## CaTi2O4 (space group Pmmn)
r2SCAN+U results
total magnetic moment per atom: 0.00 Bohr magnetons per atom

## NiZrO3 (space group Pnma)
r2SCAN+U results
total magnetic moment per atom: 0.00 Bohr magnetons per atom

## Ir2VO7 (space group C2/c)
r2SCAN+rVV10 results
total magnetic moment per atom: 0.11 Bohr magnetons per atom

## Co2Rh4Be3Al2 (space group R-3m)
r2SCAN results
total magnetic moment per atom: 0.00 Bohr magnetons per atom

## Mg2Zr5O12 (space group P-1)
r2SCAN results
total magnetic moment per atom: 0.00 Bohr magnetons per atom

## Mo5Si2 (space group I4/mmm)
r2SCAN results
total magnetic moment per atom: 0.00 Bohr magnetons per atom

## CaYTi2O6 (space group P21)
r2SCAN+U results
total magnetic moment per atom: 0.10 Bohr magnetons per atom

## BaYCuFeO5 (space group P4/nmm)
r2SCAN+U results
total magnetic moment per atom: 0.00 Bohr magnetons per atom

## Ta2Mn3Si (space group P63/mmc)
r2SCAN results
total magnetic moment per atom: 0.00 Bohr magnetons per atom

## Ni2ZrCN4 (space group Pmm2)
r2SCAN+rVV10 results
remark: the magnetic order is undecided
total magnetic moment per atom: 0.04 Bohr magnetons per atom

## PdTiO3 (space group R-3)
r2SCAN+U results
total magnetic moment per atom: 0.00 Bohr magnetons per atom

## WO3 (space group P63)
r2SCAN results
total magnetic moment per atom: 0.00 Bohr magnetons per atom

## ZrAsF (space group P21/c)
r2SCAN+rVV10 results
total magnetic moment per atom: 0.00 Bohr magnetons per atom

## AlTi2N3 (space group P63mc)
r2SCAN results
total magnetic moment per atom: 0.00 Bohr magnetons per atom

## Ca3LaMnBi5 (space group Amm2)
r2SCAN results
total magnetic moment per atom: 0.00 Bohr magnetons per atom

## Hg3Bi2P4 (space group C2/m)
r2SCAN+rVV10 results
total magnetic moment per atom: 0.00 Bohr magnetons per atom